Computed values

Compound, Symmetry, Case, Functional, Remark, Result
Cl dopant at the O site of amorphous Ga-Zn-O with cation ratio Ga:Zn = 1:1, -, "O site originally coordinated by two Ga (1.83, 1.88 Å) and one Zn (1.99 Å), Fermi level at the CBM, referenced to ½Cl₂ and ½O₂", DD-PBE0, a learned potential made the glass; not checked against measurements; one site in one model, E^f (q = -1) 2.29 eV
TaC, Fm-3m, "O migration by the interstitial mechanism, under 1 bar each of H2O and H2, as if the solution stayed dilute and no compound formed", r2SCAN+rVV10 + harmonic transition-state theory on rescaled r2SCAN geometries and vibrations, not checked against measurements, log10 permeability in atoms/(m·s) at 100 °C -49.4; log10 permeability in atoms/(m·s) at 400 °C -18.3; log10 permeability in atoms/(m·s) at 800 °C -3.7
gaseous Te(iPr)2, -, name: diisopropyltellurium, binary-encounter-Bethe (BEB) theory on Hartree-Fock orbitals with an ωB97M-V threshold, not checked against measurements, electron-impact TICS at 50 eV 20.9 Å²; electron-impact TICS at 70 eV 21.6 Å²; electron-impact TICS at 100 eV 20.6 Å²; electron-impact TICS at 200 eV 15.8 Å²; electron-impact TICS at 500 eV 9.07 Å²; electron-impact TICS at 1000 eV 5.44 Å²
otherwise H-passivated Si(110) surface, -, "reaction NH3(g) → NH2* + H* (dissociative adsorption) at two top atoms that surface each other across a trough (bare Si and bare Si), 1.25 nm² supercell", r2SCAN+rVV10, -, transition-state interatomic distance of the N–Si bond made in the reaction 1.85 Å; transition-state interatomic distance of the H–Si bond made in the reaction 1.87 Å; d(N–H) at the TS (bond cleaved) 1.34 Å; lower bound on the imaginary vibrational wavenumber of the transition state 1203 cm-1
gaseous HfCl3(SMe), -, name: trichloro(methanethiolato)hafnium, ωB97X-D3(BJ), -, shortest Hf–Cl bond length (central atom to ligand) 2.317 Å; max. central atom-ligand distance d(Hf-Cl) 2.333 Å; interatomic distance d(Hf-S) 2.372 Å; bond angle ∠(Cl–Hf–Cl) 110 °; Cl-Hf-S bond angle (min.) 107 °; largest chlorine–hafnium–sulfur bond angle 110 °
β-Si₃N₄, -, "point defect Bᵢ, minimum-energy geometry along the jump path", r2SCAN, a rival form or path lies close; not checked against measurements, defect relaxation volume in charge state -1 at E_F = E_VBM 10.8 Å^3; defect relaxation volume in charge state -1 at E_F = E_CBM 8.5 Å^3
Sn + Os system (two neutral atoms in free space), -, "lowest-energy state found, with respect to the isolated atoms", scalar-relativistic MP2, "not checked against measurements; lacks spin-orbit coupling, which matters here", V(r = 1.8 Å) 6.232 eV; V(r = 2 Å) -0.117 eV; V(r = 2.2 Å) -2.240 eV
*BHF₂ → *BF₂ + *H over Mo(321), -, -, harmonic transition-state theory on rev-vdW-DF2, this method missed its lab check on barriers, "log10 of the rate constant of the forward reaction in s⁻¹ at 200 °C 11.8; log10 of the rate constant of the forward reaction in s⁻¹ at 300 °C 12.2; log10 of the rate constant of the forward reaction in s⁻¹ at 400 °C 12.4; lg(k_rev/s⁻¹) at 300 °C, site-normalised, unit coverages 9.5; base-10 logarithm of the reactive sticking coefficient at 300 °C 0.0"
Cl substituting for Si at the coincidence interface of C54 TiSi2(001) with Ru(0001), -, "one solute atom per 0.79 nm², matched at 1:3 surface cells, rotated by 29.9°, Ru strained by 2% and 1.4%, with a the shortest axis and c the longest", RPBE, "the same calculation in r2SCAN missed its lab check; an idealized interface, with no sites tried inside the Ru; a lower, rearranged form isn't counted; the conductor would break within itself first", "Rice-Wang ΔW_sep per solute, solute retained on the cleaved TiSi₂ surface (< 0 embrittling) -2.62 eV"
rutile-structured TiO₂ with 2 aluminum substituted for titanium and 1 missing oxygen atom per 16 formula units, -, "most stable candidate in the search, +2% biaxially strained (101) layer with P1 symmetry, rutile prototype axes", LDA, "the same calculation in r2SCAN+rVV10 missed its lab check; the rutile cell can't hold a distortion that may lower it; for one orientation of the dopants; the cell is polar, so this may be a frozen ferroelectric's response; r2SCAN+rVV10 missed a lab check of how strain shifts anatase's soft mode; undoped rutile TiO2 comes out much too soft", soft-mode frequency ω_s in the a direction 81 cm-1; soft TO mode frequency for E ∥ b 81 cm-1; ω_soft (E ∥ c) 81 cm-1; fractional soft-mode contribution to ε_ion along a 0.28; b-axis soft-mode contribution normalized to the b-axis ionic dielectric constant 0.34; fraction of the c-axis ionic permittivity due to the soft mode 0.25
an isolated pair of neutral He and B atoms, -, lowest electronic state found, scalar-relativistic r2SCAN, -, energy of the next electron configuration found above the lowest at 2.2 Å separation 0.39 eV; energy of the next electron configuration found above the lowest at 2.4 Å separation 0.23 eV; energy of the next electron configuration found above the lowest at 2.6 Å separation 0.14 eV
c-BN, -, "point defect Bᵢ, global-minimum configuration found for each charge state", HSE06, not checked against measurements, "Fermi level above E_V at which the stable charge state changes between +3 and +1, for a hydrostatic volume change of -1.5% 2.165 eV; Fermi level above E_V at which the stable charge state changes between +3 and +1, for a hydrostatic volume change of +1.5% 2.058 eV; thermodynamic transition level +3/+1 above the valence band edge for -2% biaxial strain on (001), in the most stable defect orientation 1.875 eV; thermodynamic transition level +3/+1 above the valence band edge for +2% biaxial strain on (001), in the most stable defect orientation 1.694 eV; (+3/+1) charge transition level above the VBM at -1% strain under uniaxial stress along [110], most favorable defect orientation 2.026 eV; (+3/+1) charge transition level above the VBM at +1% strain under uniaxial stress along [110], most favorable defect orientation 1.996 eV"
Ti-doped wurtzite ZnO with Ti on 4.17% of cation sites and charge-compensating vacancies on 4.17% of cation sites, -, "zero stress, one Zn₄₄Ti₂O₄₈ special quasirandom structure (SQS), single-domain", HSE06, not checked against measurements, "piezoelectric coefficient e33 1.18 C/m²; piezoelectric coefficient e31 -0.55 C/m²; piezoelectric coefficient e15 -0.38 C/m²; piezoelectric stress constant e31,f of a clamped thin film -1.11 C/m²"
SiMe3(NMe2) adsorbed on bare Cu(100), -, "coverage 0.99 per nm², intact", rev-vdW-DF2, the same calculation in r2SCAN+rVV10 missed its lab check, adsorption energy E_ads (negative = exothermic) -0.81 eV
the reaction Al(CH3CH(CH2)CH3)F* → AlF* + CH3CH(CH2)CH3* on Al-terminated Al3Ti(110), -, -, optB88-vdW//rev-vdW-DF2, this method puts whole depositions too far uphill, "energy change of the surface reaction, each species adsorbed on its own 0.63 eV"
gas-phase reaction GeCl2(NH2)2 → GeCl2(NH2) + NH2, -, -, r2SCAN-D4//PBE0-D3(BJ), not checked against measurements, bond dissociation energy at 298 K (as an enthalpy) 328.7 kJ/mol
"a-Si₂N₂O (NH₂: 1.7 nm⁻², OH: 3.4 nm⁻², NH: 3.4 nm⁻²)", -, "reaction Mo(CO)6 → Mo(CO)5* + CO, surface cell area 1.18 nm², p = 10 Pa", transition-state theory on ωB97M-V//r2SCAN+rVV10, r2SCAN+rVV10 missed its lab check on sticking probabilities; its edge-sharing tetrahedra may be unusually reactive; one patch of a glass that a learned potential made; the slab has a lower form, "Arrhenius activation energy E_a with the adsorbed state as initial state, T = 250 °C 1.21 eV; common logarithm of the forward reaction rate coefficient (per second, from the adsorbed state) at 250 °C 1.5; log10 k_r (reverse reaction, k_r in s⁻¹) at 250 °C 7.6; log10 of the probability of reaction per gas-surface collision at 250 °C -9.9"
bare ruthenium(0001), -, "reaction [C4H6O]H* + RuO4 → [C4H6O]ORuO2(OH)* at a full inhibitor layer of butanal (bound by butanal → C4H7O* + ½ H2; 3.8 per nm²), surface cell area 1.57 nm²", rev-vdW-DF2//r2SCAN+rVV10, "not checked against measurements; its electronic state is in doubt; the adsorbed precursor is ionized, so this holds only at about one per cell", ΔE‡ (from the adsorbed state) 0.55 eV
gaseous LaF⁻, -, "doublet, anion of: lanthanum monofluoride", ωB97X-D3(BJ), -, net atomic charge of lanthanum in the Hirshfeld scheme -0.58 e; net atomic charge of fluorine in the Hirshfeld scheme -0.42 e; La Hirshfeld spin population 0.99; F Hirshfeld spin population 0.01
gaseous ZrMe2⁺, -, "doublet, cation of: dimethylzirconium", ωB97X-D3(BJ), -, Zr–C distance (center to ligand) 2.133 Å; bond angle ∠(C–Zr–C) 102 °
"hydroxylated anatase TiO2(001), with 4.7 terminal OH per nm²", -, "etch step *Ti + *OH + HF(g) + HF(g) → *Ti-F + HF(g) + H2O(g) (HF turning OH into H2O, with a second HF as the proton's relay), 1.28 nm² cell", rev-vdW-DF2//r2SCAN+rVV10, not checked against measurements, "E_coads of both molecules before reaction (negative if bound) -1.20 eV; overall reaction energy at the most favorable site found, separated reactants to separated products -0.43 eV"
In + Ba system (two neutral atoms in free space), -, "lowest-energy state found, with respect to the isolated atoms", scalar-relativistic MP2, not checked against measurements, V(r = 0.45 Å) 4950.9 eV; V(r = 0.5 Å) 3651.1 eV; V(r = 0.6 Å) 2037.2 eV; V(r = 0.7 Å) 1203.8 eV; V(r = 0.8 Å) 763.2 eV; V(r = 0.9 Å) 483.7 eV
near-interface Si dangling bond with three Si back-bonds at Si₂N₂O/Si(001), -, "1.0 Å into the Si from interface 2, total charge 0, reaction: Si• + H2 → Si-H + H", HSE06, "one path at one site in one model; the released atom ends up bonded, not free; an end point may not be fully relaxed; the path dips below its end; this method missed its lab check", energy of the final state with respect to the neutral dangling bond plus free H₂ 0.56 eV
decomposition of adsorbed SiH₃CH₃ to adsorbed CH₃ and adsorbed SiH₃ on Si/Ti-terminated Ti₅Si₃(0001), -, -, RPBE//rev-vdW-DF2, not checked against measurements; its magnetic state may differ from rev-vdW-DF2's; the program warned about an electronic state, "energy change of the surface reaction, each species adsorbed on its own -0.27 eV"